## tetragonal MnGa2 [No. 123]
r²SCAN+SOC results
density of states within about 0.2 eV of the Fermi level: 0.401 states/eV per atom
largest spin moment on one atom: 2.504 μB
largest orbital moment on one atom, in size: 0.002 μB

## rhombohedral Hf2ZrN2 [No. 166]
optB86b-vdW results
density of states within about 0.2 eV of the Fermi level: 0.372 states/eV per atom

## orthorhombic Ni5Sb [No. 65]
hybrid DFT (HSE06) results
density of states within about 0.2 eV of the Fermi level: 0.572 states/eV per atom

## hexagonal Zn3Al [No. 187]
HISS results
density of states within about 0.2 eV of the Fermi level: 0.299 states/eV per atom

## orthorhombic RuAg [No. 51]
DFT (PBEsol) results
density of states within about 0.2 eV of the Fermi level: 1.038 states/eV per atom
mean Fermi velocity: 2.949 10⁵ m/s
Drude plasma energy (mean over directions): 4.895 eV
resistivity times mean free path, ρλ (mean over directions): 9.209 10⁻¹⁶ Ω m²

## tetragonal TaMnIr2 [No. 119]
hybrid DFT (HSE06) results
remark: not the ground state
density of states within about 0.2 eV of the Fermi level: 0.503 states/eV per atom
spin polarisation near the Fermi level: -18.28 %
shear modulus (Hill average): 78.53 GPa
Young's modulus (Hill average): 213.2 GPa
elastic constant C11: 323.4 GPa
elastic constant C12: 279.0 GPa

## C11b Cr2Al [I4/mmm], -1.6% biaxial strain in the (110) plane
DFT (PBEsol) results
density of states within about 0.2 eV of the Fermi level: 0.834 states/eV per atom
mean Fermi velocity: 2.764 10⁵ m/s
energy relative to the unstrained cell: 8.096 meV/atom
mean in-plane stress, positive in tension: -6.841 GPa

## trigonal Hf2ZrTiN4 [No. 156]
HSEsol results
density of states within about 0.2 eV of the Fermi level: 0.257 states/eV per atom